First-principles data

monoclinic WMoS₂Te₂ [No. 10], freestanding sheet, 3 layers by HSE06+D3 (remark: doubtful) => electron affinity (EA) 3.2 eV
tetragonal zinc diarsenide [No. 96], (001) facet, 4.8 Å film by DFT (r2SCAN) => electron affinity (EA) 3.5 eV